DFT results

At the HSE06 with spin–orbit coupling level, free holes in Bi(HSeO3)(SeO3) in Cc shows a S at carrier concentration 1e+18 cm⁻³ and T = 600 K of 776 μV K⁻¹, a S at carrier concentration 1e+19 cm⁻³ and T = 600 K of 578 μV K⁻¹, a S at carrier concentration 1e+20 cm⁻³ and T = 600 K of 380 μV K⁻¹ and a S at carrier concentration 1e+21 cm⁻³ and T = 600 K of 183 μV K⁻¹. According to r2SCAN with spin–orbit coupling, CsCu3O2 in P-3m1 has a Seebeck coefficient at zero doping and T = 900 K of -128 μV K⁻¹. According to HSE06 with spin–orbit coupling, BaSrAs6 in Cm has a σ/τ in the direction of maximum conductivity at zero doping and T = 300 K of 1.7 ×10¹⁸ per Ω m s, a σ/τ in the direction of maximum conductivity at zero doping and T = 600 K of 7.4 ×10¹⁸ per Ω m s, a σ/τ in the direction of maximum conductivity at zero doping and T = 900 K of 15 ×10¹⁸ per Ω m s, an undoped σ/τ along the second-best conducting axis at 300 K of 0.62 ×10¹⁸ per Ω m s, an undoped σ/τ along the second-best conducting axis at 600 K of 2.9 ×10¹⁸ per Ω m s and an undoped σ/τ along the second-best conducting axis at 900 K of 6.1 ×10¹⁸ per Ω m s. According to r2SCAN meta-GGA, Sr2NCl (strontium nitride chloride) in R-3m has a ΔH_f of -1.7 eV/atom. At the r2SCAN meta-GGA level, β-GaO(OH) in Pmn21 shows a phonon contribution to the Helmholtz free energy (T = 50 K) of 134 meV atom⁻¹, a phonon contribution to the Helmholtz free energy (T = 100 K) of 133 meV atom⁻¹, a phonon contribution to the Helmholtz free energy (T = 200 K) of 128 meV atom⁻¹, a phonon contribution to the Helmholtz free energy (T = 298 K) of 118 meV atom⁻¹, a phonon contribution to the Helmholtz free energy (T = 600 K) of 59 meV atom⁻¹ and a phonon contribution to the Helmholtz free energy (T = 1000 K) of -66 meV atom⁻¹. At the r2SCAN with spin–orbit coupling level, n-type carriers in K2SrBe2F8 in R-3m shows a maximum S²σ/τ at 300 K of 3.2 ×10¹⁰ W/(m K² s), a maximum S²σ/τ at 600 K of 8.8 ×10¹⁰ W/(m K² s) and a maximum S²σ/τ at 900 K of 16 ×10¹⁰ W/(m K² s). According to r2SCAN meta-GGA, RbLu(SO4)2 in P2/c has a phonon contribution to the Helmholtz free energy (T = 50 K) of 88 meV atom⁻¹, a phonon contribution to the Helmholtz free energy (T = 100 K) of 85 meV atom⁻¹, a phonon contribution to the Helmholtz free energy (T = 200 K) of 74 meV atom⁻¹, a phonon contribution to the Helmholtz free energy (T = 298 K) of 56 meV atom⁻¹, a phonon contribution to the Helmholtz free energy (T = 600 K) of -31 meV atom⁻¹ and a phonon contribution to the Helmholtz free energy (T = 1000 K) of -197 meV atom⁻¹. According to r2SCAN+rVV10, Bi2Ge3Te6 in R3m (temperature: 600 K) has a median mean free path of heat carriers of 4.6 nm, a median group velocity of heat-carrying phonons of 1.1 km/s and a κ-weighted median phonon relaxation time of 4.0 ps. According to r2SCAN meta-GGA, SrAl2(PO4)2F2 in P2_12_12_1 has a highest polar LO phonon frequency of 1186 cm^-1. At the r2SCAN meta-GGA level, La2MgPdO6 in R-3 shows an rms displacement of O along c at 298 K of 0.114 Å and an O RMS displacement ⊥ c at 298 K of 0.092 Å. According to HSE06 with spin–orbit coupling, free holes in rutile-type calcium chloride has a S at carrier concentration 1e+18 cm⁻³ and T = 300 K of 586 μV K⁻¹, a S at carrier concentration 1e+19 cm⁻³ and T = 300 K of 388 μV K⁻¹, a S at carrier concentration 1e+20 cm⁻³ and T = 300 K of 199 μV K⁻¹ and a S at carrier concentration 1e+21 cm⁻³ and T = 300 K of 68 μV K⁻¹. At the r2SCAN meta-GGA level, 1T-RhTe2 in P-3m1 shows an ω_p of 5.0 eV, a r.m.s. band velocity at the Fermi level of 0.64 ×10⁶ m/s, a ħω_ln of 8.5 meV, an α²F(ω)/ω-weighted RMS phonon energy of 12 meV, a λ⟨ω²⟩ of 130 meV² and a median phonon energy weighted by α²F(ω)/ω of 8.1 meV. At the r2SCAN meta-GGA level, delta-tungsten trioxide shows a static relative permittivity of 38. In experiments on WO3 (P21/c), the static permittivity is 300. According to r2SCAN meta-GGA, Lu7YO12 in I2_12_12_1 (temperature: 600 K) has an upper cut-off frequency enclosing 50% of the integrated spectral thermal conductivity κ(ω) for 100 nm grains of 59 cm^-1 and an upper cut-off frequency enclosing 90% of the integrated spectral thermal conductivity κ(ω) for 100 nm grains of 127 cm^-1. According to r2SCAN+rVV10, GaAl3Sb4 in P-43m (remark: without LO-TO splitting) has a highest phonon wavenumber at q = 0 (without LO–TO splitting) of 336 cm^-1. According to r2SCAN meta-GGA, La2AgInS5 in Cmc2_1 (remark: without LO-TO splitting) has a highest phonon wavenumber at q = 0 (without LO–TO splitting) of 328 cm^-1.